Computed values

α-cristobalite SiO2(101) with 4.9 single silanols per nm², band of the bend of OH bonded to Al and Si (one mode per cell) at the reacting site after the step Al-O-H* + HfCl4 → Al-O-HfCl3* + HCl (earlier: AlMe3 monomer binds at O-H and loses Me as CH4, then H2O replaces the grafted group's Me with OH, releasing CH4 (twice)), 1.6 nm² cell by rev-vdW-DF2 (remark: such values missed their lab check in r2SCAN+rVV10; the product may have lower forms) -> harmonic wavenumber 1192 cm-1